Calculated properties

CsCNO(100) slab [Pnma], 11.7 Å thick film; DFT (PBE); computed band gap 4.7 eV
diamond-cubic Ge(001) slab [Fd$\bar{3}$m], H-terminated 10.0 Å slab; RPBE; computed band gap 0.8 eV
CaRh$_2$O$_4$ [Fd$\bar{3}$m]; HSE06 hybrid DFT; computed band gap 3.1 eV
chalcopyrite CuInTe$_2$(110) slab, 4.5 Å thick film; DFT (PBE); computed band gap 0.9 eV; vs experiment: CuInTe2 (chalcopyrite, I-42d): band gap = 0.94 eV (single crystal, 1.1e+17 carriers per cm³, 300 K, p-type, as-grown with slight In excess, optical absorption)
AgInCuSn(100) slab [Pmn2$_1$], 6.2 Å thick film; DFT-LDA; computed band gap 0.0 eV
β-SiC; optB88-vdW; computed band gap 1.7 eV; vs experiment: band gap = 2.2 eV (3C, bulk)
Nb [Im-3m], (111) surface, 5.6 Å film; DFT (PBE); computed band gap 0.0 eV; vs experiment: bulk Nb (Im-3m): band gap = 0 eV (a metal, no gap)
tetragonal LaC$_2$ [I4/mmm]; r2SCAN+D3(BJ); computed band gap 0.0 eV; vs experiment: band gap = 0 eV (tI6 (CaC2 type), a metal, no gap)